Computed values

According to HSE06, Y on Hf's site next to interstitial F in monoclinic HfO2 (space group P21/c) (remark: the host may rearrange around Y_Hf–F_i(-1); Y_Hf–F_i can rearrange into a lower defect) has a trap level Et − Ev (1-/2-) of 1.61 eV and a trap depth Ec − Et (1-/2-) of 4.07 eV.

At the HSE06 level, a lithium–sulfur defect pair (Li_{i}–S_{O}) in β-gallium oxide (remark: S_O–Li_i(+5) may not be converged; S_O(+4) may not be converged; the host may rearrange around S_O(+4)) shows an association energy ((S_{O}–Li_{i})[5+] formed from S_{O}[4+] + Li_{i}[1+], positive if bound) of -1.05 eV.

At the r2SCAN level, an orthorhombic AlAuDy(101) slab (space group Pnma) (terminated by Dy2Au over Al) shows a γ_surf of 1.2 J m⁻².

At the CCSD(T) embedded in RPA+ level, hafnium hopping between interstitial positions in boron nitride (zinc-blende, 2+ charge state) (remark: this method missed its lab check) shows a 3D migration barrier of 3.81 eV.

According to r2SCAN, a (110) slab of cassiterite (tin dioxide) (terminated by O over Sn2O2, from the bulk band edges) has a VBM depth below vacuum of 8.3 eV. As measured, SnO2 (P42/mnm) has an ionisation energy of 7.9 eV.

At the r2SCAN with HSE06 band edges level, a phosphorus interstitial in monoclinic Al2InP3 (space group Cc) (remark: further charges may be stable) shows a ZPL of the conduction-band-to-defect transition (initial charge state +1) of 1.23 eV and a Franck–Condon relaxation energy on electron trapping by the +1 charge state of 0.86 eV.

At the r2SCAN+rVV10 level, GeSb (space group R-3m) shows a ΔEf of 0.1 eV/atom.

According to r2SCAN, the (100) surface of Gd3Zn11 (space group Immm) (ending in Gd3Zn11 over Gd3Zn11) has a m_loc of the uppermost Gd sites of 7.27 Bohr magnetons.

According to r2SCAN+rVV10 with HSE06 band edges, a chlorine-site vacancy in triclinic C8H13CdCl2N5O4 (space group P-1) (site 2i at 0.49 0.65 0.1, in equilibrium with the phases into which the crystal would decompose) has a formation energy at the VBM for charge state +1 of -1.13 eV, a formation energy at the VBM for charge state 0 of 2.06 eV and a formation energy at the VBM for charge state -1 of 4.69 eV.

At the r2SCAN+U level, a monoclinic NiBF5(110) slab (space group C2/c) (terminated by F over B, F and F) shows a m_loc of the uppermost Ni sites of 1.73 Bohr magnetons.

According to r2SCAN, an isolated La solute atom in cubic Co16Zr6Si7 (space group Fm-3m) (remark: it replaces Zr; with a chemical potential of -1.74 eV for the replaced atom) has a solution energy E_sol (elemental solute reference) of 0.52 eV.

At the r2SCAN+rVV10 level, the (111) surface of K2Te (space group Fm-3m) (ending in K over Te) shows an outward relaxation of surface K atoms relative to the slab center of -0.05 angstrom.

At the r2SCAN level, a neutral strontium-site vacancy in triclinic ZrHf3Sr4O12 (space group P-1) (site 2i at 0.49 0.97 0.25, Sr-rich) shows an E_f (unrelaxed) of 10.74 eV and a change in net magnetic moment of 2 Bohr magnetons.

At the RPA+ on HSE06's orbitals level, bromine hopping between interstitial positions in zinc selenide (zinc-blende, 1- charge state) (remark: this method missed its lab check) shows a 3D migration barrier of 0.25 eV.

At the r2SCAN+rVV10 with HSE06 band edges level, Se vacancy in beta-GeSe2 (space group P21/c) (site 4e at 0.17 0.02 0.19, in the growth that favours it most) (remark: further charges may be stable) shows a formation energy at the VBM for charge state +2 of 0.38 eV, a formation energy at the VBM for charge state +1 of 1.22 eV, a formation energy at the VBM for charge state 0 of 0.98 eV, a formation energy at the VBM for charge state -1 of 2.80 eV and a formation energy at the VBM for charge state -2 of 4.78 eV.

At the r2SCAN with HSE06 band edges level, aluminum substituting for silicon in hexagonal CuLa3SiS7 (space group P6_3) (remark: further charges may be stable) shows an unpaired electron number in the q = 0 state of 1 and an unpaired electron number in the q = -1 state of 0.00.

According to HSE06, Sc on Hf's site next to Si on Hf's site in HfZrO4 (space group Pc) (an ordered alloy) has an association energy (EF = Ev + Eg/2, positive if bound) of 0.10 eV and an association energy (neutral defects, positive if bound) of 0.62 eV.

According to r2SCAN, a neutral silicon-site vacancy in C49 zirconium disilicide (site 4c at 0 0.45 0.25, Si-rich) has an E_f (unrelaxed) of 1.39 eV and a change in net magnetic moment of 0.0 Bohr magnetons.

According to HSE06, magnesium substituting for praseodymium in monoclinic Pr2(HPO3)3·H2O (space group P2_1/c) (site 4e at 0.32 0.08 0.27) (remark: further charges may be stable; 4f levels left out) has a trap level Et − Ev (0/1-) of 0.91 eV and a trap depth Ec − Et (0/1-) of 6.51 eV.

At the DD-RSH-CAM level, scandium substituting for carbon in 4H-silicon carbide (site 2b at 1/3 2/3 0.44) (remark: further charges may be stable) shows a spectral width of the emission at T = 300 K (h⁺ capture, initial q = -1) of 0.40 eV.

According to HSE06, ruthenium hopping between interstitial positions in SiGe (ordered zinc-blende, neutral charge state, unpaired electrons: 2) (remark: The search reached its limit of time before it had tried every likely hop, so a lower path is likelier than usual) has a 3D migration barrier of 1.06 eV.

At the r2SCAN with HSE06 band edges level, iron substituting for gallium in tetragonal double perovskite GaSr2SbO6 shows an emission linewidth at 300 K for electron capture by the +1 charge state of 0.68 eV.

According to r2SCAN, a monoclinic Al2CoSi2(100) slab (space group C2/m) (terminated by 2 Al over Si) has a γ_surf of 1.3 J m⁻².

At the r2SCAN level, a monoclinic DyP5(10-2) slab (space group P2_1/m) (terminated by half a layer of P over DyP2, from the bulk band edges) (remark: 4f levels left out) shows a VBM depth below vacuum of 5.7 eV.